Calculated properties

unpassivated tetragonal W2N(001) slab with the β-Mo2N structure, ordered monolayer of the amine C12H27N (R-NH2 → RNH2*, R = dodecyl), 5.46 molecules per nm², 1 per cell | optB88-vdW on rev-vdW-DF2 geometries (remark: this kind of calculation missed its lab check; such changes were mostly too negative; noisy by about 0.05 eV; its size may be too small, as electrons can leak through the layer) | change in work function on coating -2.57 eV
MgO, N–Na complex (N_O–Na_Mg), charge -1, spin 1/2, about C4v symmetry, nucleus: N with 5 Mg at 2.10 to 2.12 Å and 1 Na at 2.21 Å, part of the defect and with the most spin | DFT-HSE06 | principal ¹⁴N hyperfine value (smallest in size) -22.9 MHz | principal ¹⁴N hyperfine value (middle in size) -22.9 MHz | principal ¹⁴N hyperfine value (largest in size) 89.3 MHz | core-polarization part of the isotropic ¹⁴N hyperfine coupling -36.5 MHz
a-In–Ga–Zn–O with cation ratio In:Ga:Zn = 1:3:2, Ga atom (bonded to 4 O; 3.55 Å from the defect) at an O vacancy (charge +2; the missing O was bonded to 3 Ga; nearest metals Ga at 1.9 Å, Ga at 2.1 Å, Ga at 2.4 Å, Ga at 3.3 Å and Ga at 3.3 Å) | DFT-r2SCAN (remark: such values missed their lab check; a learned potential made the glass; includes a lasting rearrangement of the glass) | quadrupole coupling C_Q of ⁷¹Ga 20.6 MHz | field-gradient asymmetry η 0.64
amorphous Ga-Zn mixed oxide with a molar Ga-to-Zn ratio of 5:1, O atom (bonded to 3 Ga; 3.24 Å from the defect) at interstitial H (charge -1; as H on metal; nearest metals Ga at 1.5 Å, Ga at 2.7 Å, Ga at 2.8 Å, Ga at 3.2 Å and Zn at 3.4 Å) | LAK on r²SCAN geometries (remark: such values missed their lab check; a learned potential made the glass; usually not the lowest form at this charge) | quadrupole coupling C_Q of ¹⁷O 5.58 MHz
Ta(NMe2)5 adsorbed on hydroxylated bixbyite In2O3(111), with 3.4 bridging OH per nm², coverage 0.56 per nm², intact | r²SCAN+rVV10 (remark: the gap nearly closes, so it's sensitive to the cell and method; a bond of the surface opens) | deformation energy of the surface 0.69 eV | deformation energy of the adsorbate 0.83 eV | interaction energy of the deformed adsorbate and surface -2.94 eV | nonlocal dispersion term of the adsorption energy -0.85 eV
OH-terminated α-cristobalite SiO2(101) with 4.9 single Si-OH groups per nm², band of the O-H stretch of weakly hydrogen-bonded OH bonded to Si (the lower in wavenumber of 2 such; one mode per cell) at the reacting site before the step O-SiMe3* + HfCl4 → O-HfCl3* + SiMe3Cl (earlier: SiMe3(NMe2) binds at O-H and loses NMe2 as HNMe2), 1.6 nm² cell | r²SCAN+rVV10 (remark: such values missed their lab check in r2SCAN+rVV10) | harmonic wavenumber 3696 cm-1 | harmonic wavenumber with D in place of H 2692 cm-1
a-In–Ga–Zn–O with cation ratio In:Ga:Zn = 2:1:3, Zn atom (bonded to 3 O at 1.89 to 1.93 Å), defect-free, quenched sample 7 | r²SCAN with semicore states (remark: such values missed their lab check; a learned potential made the glass) | quadrupole coupling C_Q of ⁶⁷Zn 53.5 MHz
hydroxylated anatase TiO2(001), with 4.7 terminal OH per nm², C atom (bonded to 2 H, O and C) of intact adsorbed EtOH, coverage 0.78 per nm² | HSE06 ΔSCF on r²SCAN+rVV10 geometries (remark: not checked against measurements; the real surface's full reconstruction is left out) | core-level C 1s binding-energy shift (relative to C bonded to 2 H, O and C in gaseous EtOH) 0.03 eV